DFT results

At the PBEsol level, NaLi3Be2TeS3 (space group No. 8) (remark: doubtful: the cell and its end members may not have kept one structure) shows a mixing enthalpy with respect to Cm NaLi3Be2S4 and Cm NaLi3Be2Te4 of 18.52 meV/atom.